transition-state theory on PBEsol with r²SCAN+rVV10's prefactor gives a single F adatom on bare GaAs(110) (remark: the same calculation in r2SCAN+rVV10 missed its lab check on barriers; the prefactor is assumed, and may be tenfold off) a jump rate per path along the easiest diffusion direction at 25 °C of 35 s⁻¹, a jump rate per path along the easiest diffusion direction at 100 °C of 6700 s⁻¹, a jump rate per path along the easiest diffusion direction at 250 °C of 2.7e+06 s⁻¹ and a jump rate per path along the easiest diffusion direction at 400 °C of 7.7e+07 s⁻¹. binary-encounter-Bethe (BEB) theory on G0W0 levels//ωB97X-D3(BJ) gives gaseous Y(iPr)Cl2 (name: dichloro(isopropyl)yttrium) (remark: not checked against measurements) a maximum total EI cross section of 20.7 Å² and an electron energy at the ionization cross section maximum of 68 eV. HSE06 hybrid DFT gives a complex of antisite silicon on the hafnium sublattice and yttrium substituting for hafnium in zircon-type HfSiO₄ (charge -2, spin 1/2, about C1 symmetry, nucleus: O with 2 Si at 1.65 to 1.74 Å and 1 Y at 2.32 Å, 1.74 Å from the atom with the most spin) a Np↑ − Np↓ in the atom's PAW sphere of 0.032 electrons. ωB97M-V/C-PCM//B3LYP-D4 predicts that the In-As bond-breaking step in wet etching of InAs (modeled by the In(OH)₂(H₂O)-AsH₂ cluster) by liquid water (hydrolysis, 1 extra explicit water, pure water) (remark: this method missed its lab check; the change with temperature is unreliable; the metal has fewer neighbors than in many solids, so may react far more easily than its film; the metal may hold too few waters; ωB97M-V's barriers on metals are below measured ones) has a log10 of the reaction rate per bond in 1/s from the Eyring equation for pure water at 80 °C of -5.0 and a log10 of the reaction rate per bond in 1/s from the Eyring equation for pure water at 160 °C of -2.8. transition-state theory on rev-vdW-DF2//r²SCAN+rVV10 gives the reaction O-B(OiPr)2* + H2O → O-B(OH)(OiPr)* + iPrOH (co-reactant's ligand exchange; following O-H* + B(OiPr)3 → O-B(OiPr)2* + iPrOH; the grafted B is bonded to one O of the surface) on α-cristobalite SiO2(101) with 4.9 single silanols per nm² (1.63 nm² cell) (remark: r2SCAN+rVV10 missed its lab check on barriers; the products lie above the transition state) a base-10 log of the elementary-step rate constant, in s⁻¹, from the adsorbed initial state at 300 °C of 6.6 and a base-10 log of the elementary-step rate constant, in s⁻¹, from the adsorbed initial state at 400 °C of 7.3. r²SCAN on r²SCAN+rVV10 geometries predicts that an F atom (in F5W; bonded to W; accepting 2 H bonds from N; one of 4 alike) of reacted WF6 (split into F5H2NW (with NH2 from the slab, on N) and F (on Al)) on (NH₂ + H)/AlN(10-10) (one Al-NH₂ bond per top Al, one N-H bond per top N) (θ = 1.08 nm⁻²) (remark: other products may be lower) has a Bader charge on F in the ground state of -0.70 e, a Q_Bader of F (final state, incl. core-hole charge) of -0.01 e, an adsorbate's uptake of Bader electrons in response to core ionisation (overstates the charge transfer) of 0.19 and a max–min spread in initial-state F 1s chemical shifts among like atoms of 0.44 eV. PBEsol on r²SCAN+rVV10 geometries predicts that an isolated slab with 6 metal-atom layers built from bulk ferroelectric Pca21 ZrO₂ in the (001) orientation (P along c, 1×2 supercell, 2 × (OH⁻ on the P+ face, H⁺ on the P− face), 1 La_Zr and 1 H_i per 53 Å² cell, dopants in the surface cation layer of the P− face) (remark: not checked against measurements; sensitive to the arrangement of H) has a change in vacuum-level discontinuity on dopant incorporation (surface with positive polarization charge minus surface with negative polarization charge) of 0.36 eV. PBE0-D3(BJ)/SMD//B3LYP-D4 predicts that the aqueous cleavage of the Si-Si bond of Si(OH)3-Si(SiH3)(GeH3)2 (a cluster model of SiGe) by HF (3 further explicit waters, etchant at 1 mol/L, associative path) (remark: this method missed its lab check; in ωB97M-V/SMD it lies below a neighboring minimum, so is no barrier from that side) has a Gibbs free energy of TS3 (H transfer) relative to the separated reactants at 25 °C of 33.1 kJ mol⁻¹.